Ba2SrMg in P4mm, (110) surface plane, 9.0 Å thick layer; r²SCAN; mean NN distance 3.805 Å; height difference between the highest and lowest nuclei in the film 6.447 Å; shortest nearest-neighbor distance 3.493 Å
Ru2Ni3Cu2 in R3m; GGA-PBEsol (remark: doubtful); magnetization M 0.09 μB per atom
In2Al3GaAs4Sb2 in P1; PET-OMAD-S (machine-learned potential); cell volume per atom 26.4 Å^3/atom
V5Cr6MoGe4 in C2; r²SCAN; crystal density 7.856 g/cc; mean NN distance 2.379 Å; cell length a 11.41 Å; b lattice parameter 6.565 Å; length of lattice vector c 6.573 Å; conventional-cell β 125.1 deg